First-principles data

1. LaScAl2O6 [Fm-3m]: r²SCAN (remark: doubtful: it includes the strain energy of another functional's geometry) energy of formation -3.4 eV/atom
2. Hf2SiRuN4 [Pmmm]: PET-OMat-S (machine-learned potential) volume 11 Å³/atom
3. Cs4SnPbCl12 [P4/mmm]: GGA-PBE volume 35 Å³/atom
4. FeSi [P63/mmc], initial structure: NiAs type: GGA-PBE (remark: doubtful: it includes the strain energy of another functional's geometry) energy relative to the P213 structure 174.7 meV/atom
5. Pb3CdTe4 [Imma]: GFN1-xTB (tight binding) volume 30 Å³/atom
6. Fe3Si [Pm-3m]: GGA-PBEsol bulk modulus 209 GPa
7. ordered Si0.375Ge0.625 [Pmm2], under biaxial strain of +0.75% in the (100) plane: r²SCAN volume 22 Å³/atom
8. ordered Mg0.5Zn0.5O [Ima2]: SevenNet-l3i5 (machine-learned potential) volume 13 Å³/atom
9. Hf3GeO8 [Pm-3m]: GGA-PBE (remark: doubtful: so small a gap may close between the k-points) calculated band gap 0.0 eV
10. rhombohedral Cr2Se3, under biaxial strain of -1.2% in the (0001) plane: WC calculated band gap 0.0 eV
11. TiSiO4 [F-43m], at a pressure of 6 GPa: HSE calculated band gap 6.2 eV
12. ScTaO4 [P-4m2]: GGA-PBE calculated smallest direct gap 2.883 eV